Calculated properties

Compound, Space group, Case, expt., Theory, Formation energy [eV/atom]
K2CrOF5, Cmcm, -, -, r2SCAN+U, -2.7
RbRh2Te2, I4/mmm, -, -, r2SCAN+rVV10, -0.5
Li3Tl2Al2F11, P1, -, -, r2SCAN, -3.2
Cs4Fe3I5O24, P2/m, -, -, r2SCAN+U, -1.0
Gd2Pd2Pt5, C2, -, -, r2SCAN, -0.9
rutile-type zirconium oxide, -, -, "ZrO2 (phase not stated): formation enthalpy -1100.6 kJ/mol, or -3.8023 eV/atom (298 K)", r2SCAN, -3.7
AcCdTl, P-62m, -, -, PBE, -0.4
ZrSbO3F3, R3, -, -, r2SCAN, -2.8
LuFe2B2, I4/mmm, -, -, r2SCAN, -0.4
2H-WTe2, P63/mmc, -, "WTe2 (Pmn21): formation enthalpy -38 kJ/mol, or -0.131 eV/atom (single crystal, 298.15 K, fluorine combustion calorimetry)", r2SCAN+D4, -0.1
NaFe5O8, F-43m, -, -, r2SCAN+U, -1.7
K2AgAuS2, Pmma, -, -, r2SCAN, -0.8
potassium nickel(IV) periodate (KNiIO6), P-6c2, treated as non-magnetic, -, PBE, -0.7
AcAlCl6, Cc, -, -, r2SCAN+rVV10, -2.3
Cs2CoMoCl6, P2/c, -, -, r2SCAN+U+rVV10, -1.6
ordered Cs0.5Rb1.5Se, Pmc21, -, -, r2SCAN+rVV10, -1.3
FeRuF6, P-1, -, -, r2SCAN+rVV10, -2.2
RbSm2CuSe4, Cmcm, -, -, r2SCAN, -1.8
NiTcO3, R3c, -, -, r2SCAN+rVV10, -1.5
InZrTe2, R-3m, -, -, r2SCAN+rVV10, -0.7
BaIn2Te4, Cccm, -, -, HSEsol, -0.9
Li4BO2I3, P21, -, -, PBE, -1.6
MgRhBe, Pnma, -, -, PBE, -0.4
Os4Be2Si3, Cmmm, -, -, r2SCAN, -0.4